[r²SCAN] Zr2RhPt (space group Amm2): calculated VBM–CBM gap = 0.0 eV